[BEEF-vdW on rescaled rev-vdW-DF2 geometries] layer of atomic O on the Si-terminated CoSi2(111) surface, 4.0 at./nm² of O (remark: the same calculation in rev-vdW-DF2 missed its lab check on pure metals; the thin clean slab is slightly more stable with its upper planes slid): mean adsorption energy per O atom (O taken from gaseous H2O minus H2, negative if exothermic) = -0.22 eV
[RPBE] WSi2 (tungsten silicide) (space group I4/mmm), C11b, shear along [1-11] on (110) superimposed on a constant 4 GPa hydrostatic pressure, remaining stresses relaxed, stress and strain zeroed at the hydrostatic state: true shear stress τ at γ = 1.4% = 2.68 GPa, true shear stress τ at γ = 3.5% = 6.62 GPa, true shear stress τ at γ = 7% = 12.7 GPa, true shear stress τ at γ = 10.5% = 17.9 GPa, true shear stress τ at γ = 14% = 22.2 GPa, true shear stress τ at γ = 17.5% = 25.3 GPa
[rev-vdW-DF2//r2SCAN+rVV10] clean Ru(0001), reaction RuCp2 → C10H9Ru* + H* (by C-H scission; RuCp2 = bis(cyclopentadienyl)ruthenium) at a full inhibitor layer of 3-hexyne (bound by hexyne → C6H9* + ½ H2; 3.2 per nm²), less one molecule per cell,, surface cell area 1.57 nm² (remark: not checked against measurements): energy of the adsorbed products relative to the separated reactants = 0.47 eV
[PBEsol (partly with r2SCAN force constants) + T-matrix and Boltzmann transport] 4H-SiC, interstitial Mg, 4H polytype, +2 charge state, defect concentration 1×10²⁰ cm⁻³, free-carrier scattering neglected, RTA at 300 K (remark: the same calculation in r2SCAN missed its lab check on dopants that give free carriers; the defect's scattering is probably a little low; from a small supercell, whose images affect the defect strongly): phonon frequency at 50% thermal conductivity accumulation = 3.7 THz, Λ_ph at 50% cumulative κ_ph = 1000 nm
[HSE06 on r2SCAN geometries] amorphous indium zinc oxide with an atomic In:Zn ratio of 1:3, Zn atom (bonded to 3 O; 3.08 Å from the defect) at interstitial H (charge -1; as a hydroxyl; nearest metals Zn at 2.3 Å, Zn at 2.4 Å, Zn at 2.5 Å, Zn at 2.7 Å and Zn at 2.9 Å) (remark: such values missed their lab check; a learned potential made the glass; it may ionize in a larger cell; metals trap two of the electrons, and in HSE06 such forms are almost never as stable as charge +1; includes a lasting rearrangement of the glass): QCC C_Q for Zn-67 = 48.7 MHz
[LDA on r2SCAN+rVV10 geometries] isolated slab of 10 cation layers cut parallel to the (010) plane of β-Ga2O3 (space group C2/m), Miller indices referred to a 12.2 × 3.0 × 5.8 Å cell, 3 HF adsorbed per 69 Å² surface cell on each side (remark: not checked against measurements): specific surface energy (mean of both faces, relative to the crystal and free HF at 0 K) = 0.13 J m⁻², energy relative to the bulk β (C2/m) phase and free HF at 0 K = 28.2 meV per cation, adsorption energy per HF relative to the bare film (negative if favorable) = -2.139 eV
[rev-vdW-DF2] Ti(NH3)I4* dissociation to Ti(NH3)I3* + I* on the TiN(100) surface exposing both N and Ti (remark: this method missed its lab check): activation barrier relative to the adsorbed reactant = 0.51 eV
[r2SCAN+rVV10] 3-atom Cu cluster on bare distorted cubic TaN(100), unreacted with the surface (remark: this method missed its lab check; the slab's magnetism may be an artefact; a soft, vacancy-free slab, unlike the real crystal): energy of the heaped or upright form less the flat-lying form = 0.52 eV